CH2OH* on Si-terminated CoSi2(111)
functional: r²SCAN+rVV10//rev-vdW-DF2
remark: the same calculation in rev-vdW-DF2 missed its lab check
formation energy referenced to gas-phase CH4, H2O and H2: 1.16 eV

reaction Mo(CH2CHCH2)Cp(CO)2* + H* → Mo(CH2CHCH2)(CO)2* + CpH* on Mo(321)
functional: harmonic transition-state theory on optB88-vdW//rev-vdW-DF2
remark: the same calculation in rev-vdW-DF2 missed its lab check on barriers; the barrier may be far too high, as the path may not begin at the reactant's lowest pose; only an estimate, as no saddle converged
log10 k_fwd (s⁻¹ per site, unit coverages) at 200 °C: -16.4
log10 k_fwd (s⁻¹ per site, unit coverages) at 300 °C: -11.0
log10 k_fwd (s⁻¹ per site, unit coverages) at 400 °C: -7.2
log10 of the reverse rate coefficient in s⁻¹ per surface site at 300 °C, for unit coverages of the reacting species: -14.8

bare Si(100), with buckled dimers (p(2×2)), N atom (bonded to H and 2 C, and to Si of the surface) of intact adsorbed HNMe2, coverage 0.85 per nm²
functional: HSE06 ΔSCF on r²SCAN+rVV10 geometries
remark: not checked against measurements
core-level N 1s binding-energy shift (relative to N bonded to H and 2 C in gaseous HNMe2): 1.50 eV

ionizing collision of an electron with a free RuCl2(NH2) molecule producing RuCl(NH2) + Cl⁺ + 2e
functional: ωB97M-V//ωB97X-D3(BJ)
remark: not checked against measurements
0 K thermochemical threshold energy: 16.06 eV

Mg and Si co-doped wurtzite AlN (16.7% and 16.7% of cation sites, respectively), (0001) film, -2% biaxial strain, one Al32Mg8Si8N48 SQS, single-domain
functional: r²SCAN+rVV10
frozen-ion piezoelectric constant e33: -0.51 C/m2
relaxed-ion minus clamped-ion piezoelectric constant e33: 1.60 C/m2
clamped-ion elastic modulus C33: 508 GPa

hydroxylated (-111) surface of monoclinic HfO2 with 2.3 terminal OH/nm² and 2.3 bridging OH/nm², band of the bend of CH bonded to two C (mixed with the C-C stretch of CH bonded to two C; the highest in wavenumber of 9 such; one mode per cell) at the reacting site after the step OH* + aniline → NHPh* + H2O, lateral cell size 1.3 nm²
functional: rev-vdW-DF2
remark: such values missed their lab check in r2SCAN+rVV10; the product may have lower forms
harmonic vibrational wavenumber ν̃: 1472 cm⁻¹

amorphous Si3N4 surface bearing 4.3 fluorine atoms and 4.3 NH groups per square nanometer, etch step (*N)3SiF + HF(g) + H2O(g) → (*N)2SiF2 + *NH + H2O(g) (HF breaking the Si-N back bond, with H2O as the proton's relay), reacting Si: initial d(Si-F) = 1.58 Å, d(Si-N) = 1.73, 1.77, 1.80 Å, 1.77 Å bond broken, 1.16 nm² supercell
functional: transition-state theory on rev-vdW-DF2//r²SCAN+rVV10
remark: r2SCAN+rVV10 missed its lab check on barriers; its edge-sharing tetrahedra may be unusually reactive; one patch of a glass that a learned potential made; one site of one small amorphous model; the surface is metastable, as it has a lower form
log10 of the rate constant in s⁻¹ for reaction from the adsorbed state at 25 °C: -6.5
log10 of the rate constant in s⁻¹ for reaction from the adsorbed state at 250 °C: 1.2
log10 of the rate constant in s⁻¹ for reaction from the adsorbed state at 600 °C: 5.2

ionizing collision of an electron with a free BiOCl molecule producing BiO + Cl⁺ + 2e
functional: CCSD(T)//ωB97X-D3(BJ)
remark: not checked against measurements
0 K thermochemical threshold energy: 15.73 eV